{"formula": "Zr₂Pd₂Cu₂GaAl", "sg": "P-4m2, #115", "xc": "vdW-DF", "density of states N(E) averaged over approximately E_F ± 0.4 eV [states/eV per atom]": 0.414}
{"formula": "NbWS₂Te₂", "case": "Cl substituting for S (Cl_S) (next to 2 Nb and 1 W) in a sheet, sublattice concentration 1/12", "xc": "r²SCAN+SOC", "remark": "doubtful: it includes the strain energy of another functional's geometry", "substitutional energy [eV]": -0.15}
{"formula": "FeSi-type RuSi", "sg": "P213", "case": "Li substituting for Si, 1 in 16", "xc": "PBEsol+DMFT", "long-time d-shell moment in the paramagnet (maximum over sites) [μ_B]": 0.087, "largest instantaneous d-electron local moment [μ_B]": 1.432}
{"formula": "Ta₂W₃Mo₂(10-11) surface", "sg": "R-3m, #166", "case": "11.4-Å-thick slab", "xc": "DFT-LDA", "WF [eV]": 3.75}